{"formula": "monoclinic Zn3Co2MnO6", "sg": "Pm, No. 6", "xc": "r2SCAN+U", "bulk modulus B [GPa]": 142}
{"formula": "monoclinic CuAu2TiSe4", "sg": "Pm, No. 6", "xc": "r2SCAN+rVV10", "E_f [eV per atom]": -0.5}
{"formula": "tetragonal Sc2WNiOs4B2", "sg": "P4/mbm, No. 127", "xc": "GGA-PBEsol", "bulk modulus B [GPa]": 280}
{"formula": "BaTi2Se5", "sg": "Cm", "xc": "r²SCAN", "average volume per atom [Å^3/atom]": 25}